Crystal  System  Method  Remark  Result
O at the Σ5 (210)[001] symmetric tilt grain boundary in bcc W  one solute atom per 0.90 nm²  RPBE  only its sign in r2SCAN was checked against measurements  Rice-Wang change in work of separation per solute atom, solute left in its as-cleaved position (negative if embrittling) -2.26 eV
interfacial H in the Ru(0001)/Ti-TiN(111) coincidence interface (Ti-terminated TiN)  A = 1.01 nm² per solute, coincidence lattice of 16:13 surface meshes, azimuthal rotation 13.9°, TiN strained by 0.3% and 0.3%  r2SCAN  this method missed its lab check; an idealized interface, with no sites tried inside the TiN; the conductor would break within itself first  Rice-Wang embrittlement energy per solute atom, signed negative for embrittlers and positive for cohesion enhancers, solute ending up on the TiN fracture surface -1.13 eV; segregation-induced change in W_sep per unit area (solute staying on the TiN fracture surface) -0.18 J m-2